Formula & Symmetry & Method & Remark & Result \\
\hline
CsSe3Te & P21/c & r²SCAN+rVV10 & - & cell volume per atom 33.6 Å³/atom \\
(120)-oriented wurtz-stannite CdGeLi2O4 surface & - & r2SCAN meta-GGA & - & surface energy 0.72 J m⁻² \\
Nb4N5 & I4/m & r2SCAN meta-GGA & - & G-modulus 171 GPa; tensile modulus 429 GPa \\
(100)-oriented BiLa4Te7 surface & P-42m & r²SCAN+rVV10 & - & surface energy 0.65 J m⁻² \\
(201)-oriented Ba4Hf3O12Ti surface & P4/mmm & r2SCAN meta-GGA & may be polar & surface energy 1.41 J m⁻² \\
(102)-oriented perovskite O3RhTm surface & - & r²SCAN+rVV10 & - & surface energy 2.40 J m⁻² \\
V4C3H & R-3m & r2SCAN meta-GGA & - & G-modulus 181 GPa; tensile modulus 445 GPa \\
chalcopyrite CuGaSe2 & - & r²SCAN with independent particles and HSE06's gap, where absorption reaches 1 per μm & - & threshold energy hν for an absorption coefficient of 1 per micron 1.44 eV \\
Ge3PbSe4 & Pm & strained cells' levels (r²SCAN, without spin-orbit coupling) & - & valence-band deformation potential 3.6 eV \\
(102)-oriented Nb2Si4V3 surface & P21/c & r2SCAN meta-GGA & - & workfunction 4.40 eV \\
(01-11)-oriented Co2Fe7 surface & P-3m1 & r2SCAN meta-GGA & - & workfunction 3.89 eV \\
CaIn2Ni & Cmcm & r2SCAN meta-GGA & - & cell volume per atom 21.3 Å³/atom \\
B2MgO5Sr & P21/c & HSE06 hybrid DFT & - & calculated minimum direct band gap 6.63 eV; calculated band gap with SOC 6.62 eV \\
CdCu2SSnTe3 & Cm & r²SCAN+rVV10 & - & calculated minimum direct band gap 0.21 eV \\
Cd2InNaTe4 & I-4 & r²SCAN+rVV10 & - & formation energy per atom -0.59 eV/atom \\
Hf3CSb & Cmcm & r2SCAN meta-GGA & - & minimum over directions of the r2SCAN phonon-limited resistivity ρ at 300 K 23.56 micro-ohm cm; ρ_max/ρ_min over crystal directions in r2SCAN 2.84; phonon-limited resistivity at 77 K from the Ziman formula (r2SCAN) 6.09 micro-ohm cm; phonon-limited temperature coefficient of resistivity α (r2SCAN, 300 K) 0.378 % per K; r2SCAN Drude scattering time τ at 300 K 11.2 fs; ħω_p (r²SCAN) 3.42 eV \\